Simulation summary

HSE06 hybrid DFT run on In2AlPAs2 in P1, neutral arsenic self-interstitial, periodic cell with 24 atoms (remark: doubtful) finished: M_tot per cell = 0.000 Bohr magnetons, maximum atom-resolved spin moment = 0.000 Bohr magnetons
optB86b-vdW run on Ir2Rh in Immm, (0 0 1)-oriented surface, d_slab = 8.1 Å finished: work function Φ = 5.1 eV
EAM (force field) run on Ti2Mo5 in R-3m finished: elastic modulus C44 = 88.59 GPa, VRH Poisson's ratio = 0.291, longitudinal sound velocity v_l (polycrystalline) = 6.191 km s⁻¹, v_t (polycrystal) = 3.360 km s⁻¹, Θ_D (elastic) = 441.6 K
r2SCAN meta-GGA run on AcFBrI, S substituting for F in a sheet, 1 in 9 (remark: doubtful) finished: E_vac − E_CBM = 5.8 eV
PET-MAD-S 1.6 (machine-learned potential) run on Pt3ZrTeSe7 in P3m1, substitutional bromine on the selenium site (site 7 of 7), substituted fraction x = 1/21 (remark: doubtful: it includes the strain energy of another functional's geometry) finished: ΔE_sub = 0.4 eV
PET-OMat-S (machine-learned potential) run on UGa3 in Pm-3m, neutral boron interstitial, 32-atom simulation cell, U-rich chemical potentials finished: defect formation energy = 1.4 eV
r2SCAN+SOC run on In2CuAu3Sn3 in P3m1 (remark: doubtful: it includes the strain energy of another functional's geometry) finished: ΔE_f = -0.1 eV atom⁻¹
HSE06 hybrid DFT run on Cd4Zn2STe5 in Cm, substitutional antimony on the tellurium site (site 1 of 5), substituted fraction x = 1/15 (remark: doubtful: it includes the strain energy of another functional's geometry) finished: ΔE_sub = 2.0 eV
r2SCAN meta-GGA run on PbBiPO5 in P-1 finished: mean atomic volume = 15 A^3/atom
r2SCAN meta-GGA run on Sc2Pd2Ga in Immm finished: mean atomic volume = 18 A^3/atom
DFT (PBEsol) run on Au7Ag3 in P-1, neutral antisite silver on the gold sublattice (site 1 of 4), periodic cell with 30 atoms finished: density of electronic states g(E) within roughly 0.4 eV on either side of the Fermi level = 0.259 states/eV per atom
WC run on SrO4Cl2, neutral missing oxygen atom in a sheet, periodic cell with 28 atoms finished: calculated max. energy gap near E_F = 2.419 eV, calculated energy separation between the highest filled and lowest empty states = 2.419 eV
BLYP run on ordered GaP0.25As0.75 in Pm, neutral missing phosphorus atom (site 1 of 2), 32-atom simulation cell, with respect to the elemental phases (remark: doubtful: it includes the strain energy of another functional's geometry) finished: defect formation energy = 2.3 eV
r2SCAN+rVV10 run on MnPt3Cu in Cmcm, (010) surface, 9.2 Å film (remark: not the ground state; doubtful: it includes the strain energy of another functional's geometry) finished: surface energy γ = 2.1 J/m²
DFT (PBEsol) run on Nb8Mo in I4/mmm, (110) surface, 13.8 Å film finished: density of electronic states g(E) within roughly 0.2 eV on either side of the Fermi level = 1.269 states/eV per atom
HSE12s run on Ca2Pt3PdSi4 in C222 finished: density of electronic states g(E) within roughly 0.4 eV on either side of the Fermi level = 0.335 states/eV per atom
r2SCAN meta-GGA run on Pd2ZnIn2 in P4/mbm, (1 0 0)-oriented surface, d_slab = 10.3 Å finished: work function Φ = 4.5 eV
r2SCAN+rVV10 run on La2Co3Ir in R-3m finished: mean atomic volume = 16 A^3/atom
r2SCAN meta-GGA run on Y3Co2Zn in P4/mmm finished: magnetic moment = 0.2 μB/atom
r2SCAN meta-GGA run on Hf3ZrO in P1, neutral oxygen self-interstitial, periodic cell with 30 atoms finished: maximum host-atom displacement = 0.069 Å
TASK run on ordered Cd0.8Hg0.2S in Imm2, (0 1 0)-oriented surface, d_slab = 10.3 Å finished: E_vac − E_CBM = 3.8 eV
HSE06 hybrid DFT run on ordered Ge0.75Si0.25 in Pm, substitutional tin on the germanium site (site 3 of 12), substituted fraction x = 1/24 finished: calculated max. energy gap near E_F = 0.806 eV, calculated energy separation between the highest filled and lowest empty states = 0.806 eV
DD-RSH-CAM run on MgCd2Se3 in P1, substitutional bismuth on the selenium site (site 1 of 6), substituted fraction x = 1/12 (remark: doubtful) finished: calculated max. energy gap near E_F = 0.304 eV, M_tot per cell = 1 Bohr magnetons
HSE06 hybrid DFT run on CN, (010) film, about 11 Å thick finished: calculated band-gap energy = 0.0 eV
WC run on NbS in P-3m1 finished: density of electronic states g(E) within roughly 0.4 eV on either side of the Fermi level = 0.598 states/eV per atom
HISS run on InAl4As4Sb in R3m, (11-20)-oriented surface, d_slab = 4.1 Å finished: E_vac − E_CBM = 3.5 eV
HISS run on Al2B3P4As in R3m, (11-20)-oriented surface, d_slab = 3.5 Å finished: E_vac − E_CBM = 4.3 eV
HSE06 hybrid DFT run on Hf4ZnN2S in P-6m2, Se substituting for N, 1 in 8 finished: density of electronic states g(E) within roughly 0.4 eV on either side of the Fermi level = 0.271 states/eV per atom
rVV10 run on TaWSe2Te2 in P3m1, As substituting for Se (site 2 of 4), 1 in 12 finished: density of electronic states g(E) within roughly 0.4 eV on either side of the Fermi level = 0.439 states/eV per atom
PET-MAD-S 1.6 (machine-learned potential) run on MgScRhPd in F-43m, (110) surface, 8.9 Å film finished: surface energy γ = 1.5 J/m²
HSE06 hybrid DFT run on AuBi, (10-10) film, about 12 Å thick finished: work function Φ = 4.0 eV
DFT (PBEsol) run on CrMoB2 in Amm2 finished: density of electronic states g(E) within roughly 0.4 eV on either side of the Fermi level = 0.608 states/eV per atom, energy relative to the composition-weighted average of CrB and MoB in their Cmcm forms = 34.67 meV per atom